* aminated monoclinic HfO2(001), with 3.8 bridging NH2 and 3.8 bridging OH per nm², surface Hf atom (bonded to 6 O and N, and to F of the adsorbate; 1.6 Å below the adsorbate-free surface's top heavy atom) beside intact adsorbed MoF6, coverage 0.95 per nm²: r²SCAN ΔSCF on r²SCAN+rVV10 geometries (remark: its lab check passed, but had no case like this; the surface is metastable, as it has a lower form; at best metastable, as a reacted form is lower; less sure for a transition metal in a compound) Hf 4f7/2 chemical shift referenced to the substrate's own Hf 4f7/2 line 0.41 eV, initial-state term of ΔEB(Hf 4f7/2) relative to the substrate line 0.35 eV, core-hole screening contribution to the Hf 4f7/2 BE shift relative to the substrate signal 0.06 eV